low-density amorphous InGaZnO<sub>4</sub> (5.53 g/cm³), O atom (bonded to 2 In and 2 Zn; 2.74 Å from the defect) at an O vacancy (charge 0; the missing O was bonded to 2 Ga and 3 Zn; nearest metals Zn at 1.7 Å, Ga at 1.7 Å, Ga at 2.3 Å, Zn at 2.4 Å and Zn at 2.5 Å) by HSE06 on r2SCAN geometries (remark: such values missed their lab check; a learned potential made the glass) => NQCC C_Q for ¹⁷O 4.29 MHz